When the gas-phase fragmentation of WF<sub>4</sub>(NH<sub>2</sub>)⁺ to F⁺ and neutral WF<sub>3</sub>(NH<sub>2</sub>) is calculated with ωB97M-V//ωB97X-D3(BJ) (remark: not checked against measurements), the ΔE<sub>diss</sub>(0 K) is 14.09 eV.

We ran ωB97M-V//ωB97X-D3(BJ) on the gas-phase dissociation Mo(EtCp)H2⁺ (rearranged) → MoH2⁺ (rearranged) + EtCp (remark: not checked against measurements) and found that its ΔE<sub>diss</sub>(0 K) is 4.11 eV.